{"formula": "InGaZnO4 (amorphous)", "case": "O atom (bonded to 2 Ga and 1 Zn; 3.29 Å from the defect) at an O vacancy (charge 0; the missing O was bonded to 2 Ga and 1 Zn; nearest metals Ga at 2.3 Å, Zn at 2.7 Å, Ga at 3.1 Å, Ga at 3.2 Å and Zn at 3.5 Å)", "xc": "HSE06 on r²SCAN geometries", "remark": "such values missed their lab check; a learned potential made the glass; includes a lasting rearrangement of the glass", "C_Q (e²qQ/h) of ¹⁷O [MHz]": 6.06}